Formula & Symmetry & System & Theory & Remark & Result \\
\hline
orthorhombic W$_{2}$TiMoSe$_{8}$ & Pmm2 & neutral interstitial selenium (Se$_{i}$), 24-atom cell & hybrid DFT (HSE06) & doubtful: the cells may differ in a second way, such as a distortion that only some of them made, so their differences needn't come from the stated change & electronic density of states near the Fermi level (within about 0.4 eV) 0.255 states/eV per atom \\
TiW7 & P4/mmm & - & optB88-vdW & - & electronic density of states near the Fermi level (within about 0.4 eV) 0.437 states/eV per atom \\
BaZnGa & P-6m2 & Li substituting for Ga, 1 in 8 & DFT (r2SCAN) & - & electronic density of states near the Fermi level (within about 0.4 eV) 0.761 states/eV per atom \\
trigonal In$_{4}$Ga$_{2}$N$_{3}$As$_{3}$ & P3m1 & cadmium dopant on an indium site (Cd$_{In}$) (site 4 of 4), 1 in 16 & DFT (r2SCAN) & - & electronic density of states near the Fermi level (within about 0.4 eV) 0.127 states/eV per atom \\
monoclinic Ti$_{11}$PdIr$_{4}$ & C2 & middle pair & DFT (PBEsol) & - & electronic density of states near the Fermi level (within about 0.4 eV) 1.106 states/eV per atom; pair interaction energy (negative = attractive) 0.156 eV \\
Pt3PdTe8 & C2/m & - & SG4 & - & electronic density of states near the Fermi level (within about 0.4 eV) 0.414 states/eV per atom \\
tetragonal LaAu$_{2}$Zn$_{2}$ & I4/mmm & neutral gold-site vacancy (V$_{Au}$), 25-atom cell & hybrid DFT (HSE06) & - & electronic density of states near the Fermi level (within about 0.4 eV) 0.480 states/eV per atom \\
hexagonal Zr$_{3}$GeN$_{2}$ & P6$_{3}$/mmc & hafnium dopant on a zirconium site (Hf$_{Zr}$) (3-fold site), 1 in 18 & DFT (PBEsol) & - & electronic density of states near the Fermi level (within about 0.4 eV) 0.341 states/eV per atom \\
tetragonal LaYP$_{2}$ & P4/mmm & barium dopant on an yttrium site (Ba$_{Y}$), 1 in 8 & vdW-DF-cx & - & electronic density of states near the Fermi level (within about 0.4 eV) 0.347 states/eV per atom \\
monoclinic Ta$_{2}$W$_{2}$S$_{7}$Se & Cm & - & DFT (r2SCAN) & - & electronic density of states near the Fermi level (within about 0.4 eV) 0.267 states/eV per atom \\
trigonal Y$_{3}$SeS$_{2}$ & P$\bar{3}$m1 & lanthanum dopant on an yttrium site (La$_{Y}$) (next to 6 S), 1 in 12 & hybrid DFT (HSE06) & - & electronic density of states near the Fermi level (within about 0.4 eV) 0.420 states/eV per atom \\
rhombohedral Nb$_{3}$Mo$_{3}$CoAl & R3 & - & DFT (PBEsol) & - & electronic density of states near the Fermi level (within about 0.4 eV) 1.048 states/eV per atom; DOS spin polarization near E$_{F}$ 0.92 %; maximum local spin moment 1.010 μB \\
hexagonal YCu$_{3}$Al$_{2}$ & P6/mmm & - & DFT (PBEsol) & - & electronic density of states near the Fermi level (within about 0.4 eV) 0.464 states/eV per atom \\
hexagonal Sc$_{10}$Ga$_{3}$As$_{3}$ & P$\bar{6}$2m & - & hybrid DFT (HSE06) & - & electronic density of states near the Fermi level (within about 0.4 eV) 0.440 states/eV per atom \\
triclinic Rh$_{2}$CuAgAl$_{8}$ & P$\bar{1}$ & neutral oxygen interstitial defect (O$_{i}$), 24-atom cell & HSE12s & - & electronic density of states near the Fermi level (within about 0.4 eV) 0.212 states/eV per atom \\
monoclinic LiMgSc$_{8}$Ag$_{2}$Zn$_{4}$ & P2/m & - & WC & - & electronic density of states near the Fermi level (within about 0.4 eV) 0.991 states/eV per atom \\
tetragonal BaZnGa$_{2}$Al & I$\bar{4}$m2 & neutral aluminum on the zinc site (Al$_{Zn}$), 25-atom cell & HSEsol & - & electronic density of states near the Fermi level (within about 0.4 eV) 0.247 states/eV per atom \\
trigonal Ta$_{5}$VC$_{3}$ & P3m1 & neutral vanadium-site vacancy (v$_{V}$), 36-atom cell & DFT (PBEsol) & - & electronic density of states near the Fermi level (within about 0.4 eV) 0.415 states/eV per atom \\
rhombohedral HfTiC$_{2}$ & R3m & manganese dopant on a titanium site (Mn$_{Ti}$) (site 1 of 4), 8.33% Mn & r²SCAN+rVV10 & - & electronic density of states near the Fermi level (within about 0.4 eV) 0.141 states/eV per atom; DOS spin polarization near E$_{F}$ 3.15 %; total spin magnetic moment of the cell 2.791 μB; maximum local spin moment 2.763 μB \\
orthorhombic Pt$_{3}$NiCu$_{4}$ & Amm2 & neutral platinum on the copper site (Pt$_{Cu}$) (next to 7 Cu and 5 Pt), 32-atom cell & DFT (PBEsol) & - & electronic density of states near the Fermi level (within about 0.4 eV) 0.998 states/eV per atom; DOS spin polarization near E$_{F}$ -6.46 %; total spin magnetic moment of the cell 0.886 μB; maximum local spin moment 0.220 μB \\
orthorhombic RuB$_{2}$ & Pmmn & vanadium dopant on a ruthenium site, 1 in 8 & MS1 & - & electronic density of states near the Fermi level (within about 0.4 eV) 0.193 states/eV per atom \\
tetragonal LaCo$_{2}$BP & I4mm & neutral boron on the phosphorus site (B$_{P}$), 25-atom cell & AM05 & - & electronic density of states near the Fermi level (within about 0.4 eV) 0.628 states/eV per atom \\
Ti5Te4 & I4/m & Co substituting for Ti (12-fold site), 6.67% Co & DFT (r2SCAN) & - & electronic density of states near the Fermi level (within about 0.4 eV) 0.695 states/eV per atom; DOS spin polarization near E$_{F}$ -1.25 %; total spin magnetic moment of the cell 2.455 μB; maximum local spin moment 1.840 μB \\
TiRuPtAl & P4mm & Nb substituting for Ti, 1 in 8 & DFT (PBEsol) & - & electronic density of states near the Fermi level (within about 0.4 eV) 0.652 states/eV per atom \\
trigonal V$_{2}$W$_{5}$C$_{2}$N$_{5}$ & P3m1 & titanium dopant on a tungsten site (Ti$_{W}$) (site 3 of 5), 6.67% Ti & DFT (r2SCAN) & - & electronic density of states near the Fermi level (within about 0.4 eV) 0.325 states/eV per atom \\
monoclinic La$_{3}$Al$_{3}$TlSn$_{2}$ & Cm & - & DFT (r2SCAN) & - & electronic density of states near the Fermi level (within about 0.4 eV) 0.370 states/eV per atom; mixing enthalpy with respect to C2/m La$_{3}$Tl$_{4}$Sn$_{2}$ and C2/m La$_{3}$Al$_{4}$Sn$_{2}$ 25.94 meV/atom \\
monoclinic PtTa$_{2}$S$_{6}$ & C2/m & - & rVV10 & - & electronic density of states near the Fermi level (within about 0.4 eV) 0.130 states/eV per atom \\
monoclinic ReMo$_{2}$WB$_{8}$ & Pm & - & TM & - & electronic density of states near the Fermi level (within about 0.4 eV) 0.259 states/eV per atom \\
tetragonal Rh$_{2}$ZnIn$_{2}$ & P4/mbm & neutral indium-site vacancy (V$_{In}$), 30-atom cell & hybrid DFT (HSE06) & - & electronic density of states near the Fermi level (within about 0.4 eV) 0.254 states/eV per atom \\
tetragonal Cu$_{4}$MnTe$_{4}$ & I$\bar{4}$2m & iodine dopant on a tellurium site (I$_{Te}$), 1 in 16 & DFT (PBEsol) & - & electronic density of states near the Fermi level (within about 0.4 eV) 0.402 states/eV per atom; DOS spin polarization near E$_{F}$ 42.10 %; total spin magnetic moment of the cell 13.47 μB; maximum local spin moment 3.724 μB \\
monoclinic Ag$_{3}$In & C2/m & - & MS-B86bl & - & electronic density of states near the Fermi level (within about 0.4 eV) 0.301 states/eV per atom \\
1T-HfTe2 & P-3m1 & - & DFT (LDA) & - & electronic density of states near the Fermi level (within about 0.4 eV) 0.278 states/eV per atom \\